First-principles data

According to PBE, the (010) surface of Mn3Pd2Au (space group Cmmm) (18.1 Å film) has a density of states within about 0.2 eV of the Fermi level of 0.628 states/eV per atom, a spin polarisation near the Fermi level of -52.36 % and a largest spin moment on one atom of 4.285 μB.

According to PBEsol, a (010) slab of C54 TiGe2 (space group Fddd, orthorhombic) (10.7 Å film) has a density of states within about 0.2 eV of the Fermi level of 0.536 states/eV per atom.

According to PBEsol, Ru2ZnSi (space group P4/mmm, tetragonal) has a density of states within about 0.2 eV of the Fermi level of 0.880 states/eV per atom, a mean Fermi velocity of 3.904 10⁵ m/s, a shear modulus (Hill average) of 110.2 GPa, a Young's modulus (Hill average) of 285.4 GPa, an elastic constant C11 of 371.4 GPa and an elastic constant C12 of 184.4 GPa.

At the PBEsol level, a (10-10) slab of HfN (space group P6_3/mmc, hexagonal) (8.1 Å film) shows a density of states within about 0.2 eV of the Fermi level of 0.348 states/eV per atom.

According to PBEsol, a (11-20) slab of AuPdSn2 (space group P-3m1, trigonal) (8.5 Å film) has a density of states within about 0.2 eV of the Fermi level of 0.643 states/eV per atom.

At the PBEsol level, a (11-20) thin film of ThPb (about 9 Å thick, with Sn for the outermost Pb) shows a density of states within about 0.2 eV of the Fermi level of 0.839 states/eV per atom.

According to PBEsol, ordered TiGa0.5Al0.5 (space group Pmmm, orthorhombic) has a density of states within about 0.2 eV of the Fermi level of 0.842 states/eV per atom and a mean Fermi velocity of 3.198 10⁵ m/s.

At the PBE level, TaWN2 (space group P3m1, trigonal) shows a density of states within about 0.2 eV of the Fermi level of 0.776 states/eV per atom and a mean Fermi velocity of 2.661 10⁵ m/s.

According to PBEsol, the (10-10) surface of Hf2ZrC3 (space group P-3m1) (5.7 Å film) has a density of states within about 0.2 eV of the Fermi level of 0.665 states/eV per atom.

At the vdW-DF-cx level, the (110) surface of B2 NiMn (space group Pm-3m) (6.2 Å film) shows a density of states within about 0.2 eV of the Fermi level of 0.798 states/eV per atom, a spin polarisation near the Fermi level of -11.46 % and a largest spin moment on one atom of 3.740 μB.

At the PBEsol level, the (001) surface of WGeSi (space group C2/m) (18.3 Å film) shows a density of states within about 0.2 eV of the Fermi level of 0.376 states/eV per atom.

At the PBE level, a (101) slab of body-centered tetragonal In (13.5 Å film) (remark: doubtful) shows a density of states within about 0.2 eV of the Fermi level of 0.459 states/eV per atom.

According to PBEsol, a (010) slab of NiCu2 (space group Immm, orthorhombic) (14.1 Å film) has a density of states within about 0.2 eV of the Fermi level of 0.752 states/eV per atom.

According to PBE+D3(BJ), a two-dimensional crystal of ZrMoS4 (space group Pmmn, orthorhombic) (2 layers) has a density of states within about 0.2 eV of the Fermi level of 0.601 states/eV per atom.

At the PBE level, a (110) slab of TiRuNiAl (space group P4mm, tetragonal) (8.7 Å film) shows a density of states within about 0.2 eV of the Fermi level of 0.493 states/eV per atom.

According to PBE, ordered NiGe0.5Si0.5 (space group Pmn2_1, orthorhombic) has a density of states within about 0.2 eV of the Fermi level of 0.285 states/eV per atom.

According to PBE, a (10-11) slab of CoAl (space group R-3m, rhombohedral) (7.0 Å film) has a density of states within about 0.2 eV of the Fermi level of 0.712 states/eV per atom and a largest spin moment on one atom of 1.379 μB.

At the WC level, a (001) slab of TiCu2 (space group Cmcm, orthorhombic) (10.9 Å film) shows a density of states within about 0.2 eV of the Fermi level of 0.702 states/eV per atom.

At the PBE level, a (100) slab of Mg4PdZn (space group C2/m, monoclinic) (15.2 Å film) shows a density of states within about 0.2 eV of the Fermi level of 0.313 states/eV per atom.

According to PBE, a (010) slab of Pd2Pt4Ge3 (space group Amm2, orthorhombic) (11.6 Å film) has a density of states within about 0.2 eV of the Fermi level of 0.311 states/eV per atom.

At the PBEsol level, a (11-20) slab of RhCo (space group P-6m2, hexagonal) (7.9 Å film) (remark: doubtful) shows a density of states within about 0.2 eV of the Fermi level of 1.403 states/eV per atom.

According to PBE, PtNiSi2 (space group Pmc2_1, orthorhombic) has a density of states within about 0.2 eV of the Fermi level of 0.232 states/eV per atom.

According to WC, a (111) thin film of Zr (about 10 Å thick) has a density of states within about 0.2 eV of the Fermi level of 1.572 states/eV per atom.

According to LDA, a two-dimensional crystal of ZrSnS2Se2 (space group P2/m, monoclinic) (1 layer) (remark: doubtful) has a density of states within about 0.2 eV of the Fermi level of 0.171 states/eV per atom.

At the PBEsol level, a (100) slab of Au3CuSn4 (space group C2/m, monoclinic) (16.1 Å film) shows a density of states within about 0.2 eV of the Fermi level of 0.439 states/eV per atom.

According to rev-vdW-DF2, YCl (space group R-3m, rhombohedral) has a density of states within about 0.2 eV of the Fermi level of 1.662 states/eV per atom and a mean Fermi velocity of 0.918 10⁵ m/s.

At the RPBE level, a (11-20) slab of L11 NiCu (4.9 Å film) shows a density of states within about 0.2 eV of the Fermi level of 1.186 states/eV per atom.

According to PBE, a (010) film of BeNi3Al2 (about 12 Å thick ({110} on the underlying cubic axes), with In for the outermost Al) has a density of states within about 0.2 eV of the Fermi level of 0.550 states/eV per atom.

According to PBEsol, a (0001) slab of dhcp Pd (6.8 Å film) has a density of states within about 0.2 eV of the Fermi level of 2.415 states/eV per atom.

At the PBE+D3(BJ) level, a two-dimensional crystal of WVS4 (space group C2/m, monoclinic) (1 layer) shows a density of states within about 0.2 eV of the Fermi level of 0.508 states/eV per atom.

At the r²SCAN level, a (100) slab of CoP (space group Pnma, orthorhombic) (12.5 Å film) shows a density of states within about 0.2 eV of the Fermi level of 0.483 states/eV per atom.

At the PBEsol level, a (10-10) slab of Fe2Ni (space group P-3m1, trigonal) (10.5 Å film) shows a density of states within about 0.2 eV of the Fermi level of 1.116 states/eV per atom, a spin polarisation near the Fermi level of -64.81 % and a largest spin moment on one atom of 2.853 μB.